With DFT (r2SCAN), we obtain for Cd on Ge's site in GeSi3 in P-4m2 (an ordered alloy) (remark: may be far off, from a poor partition) a Bader charge of the Cd atom (defect charge -1) of -0.02 e and a Bader charge of the Cd atom (defect charge -2) of -0.04 e. With r²SCAN+rVV10, we obtain for a rearranged surface-fluorinated rutile TiO2(110) slab (terminal F_t and bridging F_br) with HF adsorbed at an areal density of 3.5 nm⁻² (1.15 nm^2 surface supercell) (remark: a rebuilt layer, which a real surface needn't reach; sensitive to the slab's thickness) a shift of the vacuum level from the unmodified surface (against the potential deep in the slab) of -0.48 eV. Calculations on Cr_Ni in NiAl in Pm-3m with PBEsol + defect scattering theory (remark: not checked against measurements; the functionals differ widely) yield a residual resistivity in the dilute limit of 12.8 μΩ cm per at.%. Calculations on an O atom (bonded to 2 In, 1 Ga and 1 Zn; 3.87 Å from the defect) at an O vacancy holding one H (charge +1; as H on metal; the missing O was bonded to 3 In and 1 Zn; nearest metals Zn at 1.9 Å, In at 2.2 Å, In at 2.3 Å, In at 2.7 Å and Zn at 3.6 Å) in amorphous phase of In-Ga-Zn-O with 1:1:2 cation stoichiometry with DFT (r2SCAN) (remark: such values missed their lab check; a learned potential made the glass; includes a lasting rearrangement of the glass; the sign means little, as η is near 1) yield a quadrupole coupling C_Q of ¹⁷O of 2.52 MHz and a field-gradient asymmetry η of 0.92. Calculations on the initial uptake of bis(cyclopentadienyl)dimethylhafnium after the inhibitor bis(dimethylamino)dimethylsilane (100 Pa; a layer with a one-molecule gap in each cell wherever it stays) on clean W(110) vs. amorphous SiO2 with 4.1 OH/nm² (P_prec = 10 Pa) with transition-state theory on r²SCAN+rVV10 (no better than guessing on published processes) (remark: this method missed its lab check on sticking probabilities; first steps on ideal surfaces, not a film's selectivity; one patch of a glass that a learned potential made; the limits are for a further step that takes 1 s or no time; the slab has a lower form; this approach missed its lab check on selectivity; uptake on SiO2 is rough; uptake on W(110) is rough) yield a lower limit of log10 of the uptake rate on W(110) over that on SiO2 (250 °C) of 1.4, a lower limit of log10 of the uptake rate on W(110) over that on SiO2 (350 °C) of -1.2, a upper limit of log10 of the uptake rate on W(110) over that on SiO2 (250 °C) of 6.1 and a upper limit of log10 of the uptake rate on W(110) over that on SiO2 (350 °C) of 6.0. With harmonic transition-state theory on RPBE//rev-vdW-DF2, we obtain for SiF2I2* → SiF2I* + I* on the Si-terminated tetragonal MoSi2(112) surface (remark: the reactant is unbound in this method, so this means little) a log10 of the forward rate constant in s⁻¹ (200 °C) of 8.8, a log10 of the forward rate constant in s⁻¹ (300 °C) of 9.4 and a log10 of the forward rate constant in s⁻¹ (400 °C) of 9.9. With DFT-PBEsol, we obtain for the band of the O-H stretch of hydrogen-bonded OH bonded to Si (one mode per cell) at the reacting site before the step Hf-O-H* + SiH3(NiPr2) → Hf-O-SiH3* + HNiPr2 (earlier: HfCl4 binds at O-H and loses Cl as HCl, then H2O replaces the grafted group's Cl with OH, releasing HCl (three times)) on α-cristobalite SiO2(101) with 4.9 single silanols per nm² (1.6 nm² cell) (remark: not checked against measurements; rough, from few k-points) an infrared intensity (per cell, summed over both in-plane directions) of 1700 km/mol. With LC-ωPBE-D3(BJ)/SMD//B3LYP-D4, we obtain for the aqueous cleavage of the Si-O bond of Si(SiH3)3-OH (a cluster model of silicon) by F⁻ (explicit solvation by 3 further H2O, 1 mol dm⁻³ etchant, by an associative mechanism) (remark: this method missed its lab check) a Gibbs energy of the reactant complex relative to the separated reactants (25 °C) of 21.9 kJ/mol, a Gibbs energy of the first transition state relative to the separated reactants (Si-F forms, 25 °C) of 55.1 kJ/mol, a Gibbs energy of the intermediate relative to the separated reactants (adduct, 25 °C) of 48.4 kJ/mol, a Gibbs energy of the second transition state relative to the separated reactants (Si-O breaks and 2 H transfers, 25 °C) of 87.4 kJ/mol and a Gibbs energy of the product complex relative to the separated reactants (25 °C) of 50.3 kJ/mol. With ωB97M-V/SMD//B3LYP-D4 with 12 explicit outer waters, we obtain for aqueous [SnCl4]²⁻ (seesaw, singlet) (remark: a species may have a lower form) a total intrinsic atomic orbital charge on the outer waters of -0.47 e. With r²SCAN+rVV10, we obtain for the band of the Ge-Si stretch of SiH3 bonded to Ge (mixed with the motion of the slab's own bonds; one mode per cell) at the reacting site before the step SiH3* → SiH* + H2(g) (at two bonded surface atoms (Ge-SiH3 and Ge-H)) on otherwise H-terminated Si(110) (supercell cross-section 1.3 nm²) (remark: not checked against measurements; this method's intensities are noisy on Si and Ge, and weak ones by twofold or more) an infrared intensity (per cell, field normal to the surface) of 0.0 km/mol. Calculations on an isolated neutral He–Zr atom pair (lowest-lying state found, unrestricted orbitals) with scalar-relativistic LDA (remark: unlike r2SCAN's) yield a net number of unpaired spins (1.3 Å apart) of 2, a net number of unpaired spins (1.4 Å apart) of 2, a net number of unpaired spins (1.5 Å apart) of 2 and a net number of unpaired spins (1.6 Å apart) of 2. With r²SCAN+rVV10, we obtain for the ligand transfer F* + SiCl4 → Cl* + SiFCl3, which hands Cl to a top Hf atom (originally bonded to 6 F) on amorphous-state HfF4 (1.39 nm^2 surface supercell) (remark: one site of one small amorphous model) a zero-point correction to the activation barrier (from the adsorbed state) of 0.01 eV, a zero-point correction to the transition-state energy (relative to the separated reactants) of 0.03 eV, a zero-point correction to the adsorption energy before reaction of 0.01 eV and a zero-point correction to the reaction energy (from the separated reactants to the separated products) of 0.01 eV. Calculations on dicarbonyl(cyclopentadienyl)cobalt adsorbed on a full inhibitor layer of aniline (bound by aniline → C6H6N* + ½ H2; 1.9 per nm²) on clean Ru(0001) (at a gas pressure of 10 Pa, in a 1.57 nm² simulation cell) with transition-state theory on rev-vdW-DF2//r²SCAN+rVV10 (remark: not checked against measurements; with estimated vibrations) yield a log10 of the equilibrium fractional coverage by the intact molecule, ignoring reactions (250 °C) of 0.0. Calculations on magnesium- and zirconium-codoped wurtzite AlN, with 8.33% and 8.33% of cation sites occupied, respectively (0 GPa, Al40Mg4Zr4N48 quasirandom supercell, single configuration) with DFT-PBEsol (remark: not checked against measurements) yield a lattice constant a of 3.183 Å and a lattice constant c of 5.007 Å. With HSE06 ΔSCF on r²SCAN+rVV10 geometries, we obtain for an O atom (bonded to H and C; donating an H bond to F, donating an H bond to O) of intact adsorbed hexafluoroacetylacetone (enol) on monoclinic HfO2(-111) fluorinated to 18.3 F atoms/nm² (at a coverage of 0.76/nm²) (remark: its lab check passed, but had no case like this; the surface is metastable, as it has a lower form; a bond of the surface opens) a core-level O 1s binding energy (from the vacuum level of the adsorbate-free surface, calibrated to one measured line) of 540.58 eV and a core-level O 1s binding-energy shift (relative to the substrate's own line) of 2.63 eV. With hybrid DFT (HSE06), we obtain for Cu_C in diamond (C) (charge -1, spin 1, about C2v symmetry, nucleus: C with 4 C at 1.53 to 1.55 Å, 3.97 Å from the atom with the most spin, mean of 4 alike) a principal ¹³C hyperfine value (smallest in size) of 10.7 MHz, a principal ¹³C hyperfine value (middle in size) of 10.7 MHz, a principal ¹³C hyperfine value (largest in size) of 15.9 MHz and a core-polarization part of the isotropic ¹³C hyperfine coupling of -1.55 MHz. With DFT (r2SCAN), we obtain for layered hexagonal AlN doped with 25 cat% Sc, held flat (εxx = εyy = +2% referred to the wurtzite phase's (0001) plane, one SQS realization, Al36Sc12N48) (remark: not checked against measurements) an energy relative to the wurtzite film of 165.6 meV per formula unit. Calculations on the gas-phase insertion MoOCl3 + SiH2 → MoO(SiH2Cl)Cl2 with PBE0-D3(BJ)//ωB97X-D3(BJ) (remark: the same calculation in ωB97M-V missed its lab check on activation energies) yield a transition-state enthalpy at 298 K (relative to the separated reactants, doublet path, step 2 of 2) of -234.7 kJ/mol. With ωB97M-V/SMD//B3LYP-D4, we obtain for the H3O⁺-promoted hydrolysis of the Si–N bond of the Si3N4 model cluster Si(NH2)2F-NHSiH3 in water (explicit solvation by 6 further H2O, 1 mol dm⁻³ etchant, by an associative mechanism) (remark: this method missed its lab check; probably overstates the barrier, as another protonated group would leave first; ωB97M-V's Si-N barriers are far below those from measured etch rates) a gas-phase electronic part of the Gibbs energy barrier at 25 °C of 43.1 kJ/mol, a continuum solvation part of the Gibbs energy barrier at 25 °C of -20.8 kJ/mol, a zero-point part of the Gibbs energy barrier at 25 °C of -2.5 kJ/mol, a thermal enthalpy part of the Gibbs energy barrier at 25 °C of -8.2 kJ/mol and an entropic (-TΔS) part of the Gibbs energy barrier at 25 °C of 19.8 kJ/mol. Calculations on the loss of one H atom from adsorbed CH3CH2OH to the Mo(110) surface, leaving CH2CH2OH* and H*, at a bromine precoverage of 5.3 atoms per nm² (cell cross-section 1.12 nm^2) with harmonic transition-state theory on optB88-vdW//rev-vdW-DF2 (remark: the same calculation in rev-vdW-DF2 missed its lab check on clean surfaces' barriers; the layer rearranges into a higher form than its reference, and a lower one may exist) yield a log10 of the forward rate constant in s⁻¹ (200 °C) of 1.5, a log10 of the forward rate constant in s⁻¹ (300 °C) of 3.2, a log10 of the forward rate constant in s⁻¹ (400 °C) of 4.4 and a log10 of the backward rate constant in s⁻¹ (300 °C, per site at unit coverages) of 4.4. With r²SCAN+rVV10, we obtain for interstitial S inside the layer in free-standing monolayer WS2 (2H) under 2% biaxial tension (remark: the same atoms are lower as another defect; not checked against measurements) a formation energy when neutral (from α-S) of 5.73 eV, a formation energy when neutral (W-rich) of 6.98 eV and a formation energy when neutral (S-rich) of 5.73 eV. Calculations on a Ga atom (with a share of the trapped electrons; neighbours O at 1.89, 1.91 and 1.96 Å; nearest metal Zn at 2.38 Å; 5.68 Å from the defect) at interstitial H (charge -1; as a hydroxyl; nearest metals Zn at 2.4 Å, Ga at 2.5 Å, Zn at 2.5 Å, Zn at 2.5 Å and Ga at 3.0 Å) in non-crystalline Ga-Zn oxide of metal composition Ga:Zn = 1:2 with HSE06 on r²SCAN geometries (remark: such values missed their lab check; a learned potential made the glass; metals trap two of the electrons, and in HSE06 such forms are almost never as stable as charge +1) yield a quadrupole coupling C_Q of ⁷¹Ga of -20.4 MHz and a field-gradient asymmetry η of 0.40. With ωB97M-V//PBE0-D3(BJ), we obtain for the gas-phase reaction GaH2(SMe) → GaH2 + SMe (remark: not checked against measurements) a bond dissociation enthalpy at 298 K of 343.0 kJ/mol, a Gibbs energy of reaction at 298 K and 1 bar of 298 kJ/mol, a Gibbs energy of reaction at 500 K and 1 bar of 267 kJ/mol and a Gibbs energy of reaction at 700 K and 1 bar of 236 kJ/mol. With RPBE ΔSCF on r²SCAN+rVV10 geometries, we obtain for a Cl atom (bonded to Mo, and to Al and 2 Ru of the surface) of intact adsorbed MoO2Cl2 on pristine RuAl(110) (at a coverage of 1.00/nm²) (remark: not checked against measurements; partly dissociated, with a bond stretched by over 18%; at best metastable, as a reacted form is lower) a core-level Cl 2p3/2 binding-energy shift (relative to Cl bonded to Mo in gaseous MoO2Cl2, after adding the adsorbate-free surface's work function) of -2.64 eV. With r²SCAN+rVV10, we obtain for H/W(110) with 1.2 H atoms nm⁻² adsorbed on the originally clean surface (0.85 nm^2 surface supercell) a mean Bader charge before the modification (surface W bonded to 1 H of the added atoms) of -0.07 e, a mean Bader charge after the modification (surface W bonded to 1 H of the added atoms) of 0.09 e, a mean length of the intact back bonds to W before the modification (surface W bonded to 1 H of the added atoms) of 2.717 Å and a mean length of the intact back bonds to W after the modification (surface W bonded to 1 H of the added atoms) of 2.728 Å. With one-shot HSE06 on r²SCAN+rVV10 orbitals and geometries, we obtain for an unsupported 10-cation-layer Hf0.5Zr0.5O2 (110) slab cleaved from the monoclinic P21/c phase (alternating Hf/Zr atomic layers, clean surfaces) (remark: this method missed its lab check; the k-mesh can miss a band edge) an ionisation energy (from the bulk band edge, face with the higher vacuum level) of 6.92 eV and an ionisation energy (from the bulk band edge, face with the lower vacuum level) of 6.84 eV. Calculations on an O atom (bonded to 3 In; 3.26 Å from the defect) at an O vacancy holding one H (charge +1; as H on metal; the missing O was bonded to 3 In and 1 Zn; nearest metals In at 2.0 Å, In at 2.2 Å, Zn at 2.3 Å, In at 2.4 Å and Zn at 3.2 Å) in amorphous phase of In-Ga-Zn-O with 4:1:1 cation stoichiometry with DFT (r2SCAN) (remark: not checked against measurements; a learned potential made the glass; without the cell's charged background, about 0.2 eV higher per unit of positive charge; with the core hole its sign may differ) yield an initial-state O 1s binding-energy shift (relative to its element's mean in the defect-free film) of -0.30 eV and an initial-state O 1s binding-energy shift (relative to the same atom without the defect) of 0.06 eV. Calculations on an O atom (bonded to 2 In and 1 Ga; 3.16 Å from the defect) at an O vacancy (charge +2; the missing O was bonded to 1 In, 1 Ga and 1 Zn; nearest metals Zn at 1.9 Å, In at 2.2 Å, Ga at 2.5 Å, Ga at 3.2 Å and Ga at 3.3 Å) in low-density amorphous InGaZnO4 (4.75 g/cm³) with DFT (r2SCAN) (remark: not checked against measurements; a learned potential made the glass; without the cell's charged background, about 0.2 eV higher per unit of positive charge; with the core hole its sign may differ) yield an initial-state O 1s binding-energy shift (relative to its element's mean in the defect-free film) of 0.06 eV and an initial-state O 1s binding-energy shift (relative to the same atom without the defect) of 0.38 eV. With RPBE//rev-vdW-DF2, we obtain for CHCHO* dissociation to CHCO* + H* at the (111) surface of copper (remark: not checked against measurements) a reaction energy (each species adsorbed separately) of 0.07 eV. With r²SCAN+rVV10//rev-vdW-DF2, we obtain for the step c-[C(CH3)(SiH)CHCHCHCH](ad) → c-[C(CH3)(Si)CHCHCHCH](ad) + H(ad) on the Si-terminated (011) facet of PtSi (b < a < c) (remark: not checked against measurements) a reaction energy (each species adsorbed separately) of -0.36 eV. With vdW-DF2, we obtain for H2S adsorbed on TiN(111), with a full layer of NH in the places of the next N (coverage 1.08 per nm², intact) (remark: not checked against measurements; an idealized termination) an adsorption energy (negative if bound) of -0.21 eV. With RPBE//rev-vdW-DF2, we obtain for the reaction tmeda* → CH3N(CH3)CH2CHN(CH3)CH3* + H* on Si-terminated NiSi2(111) (tmeda: tetramethylethylenediamine) (remark: not checked against measurements) a reaction energy (each species adsorbed separately) of 0.10 eV.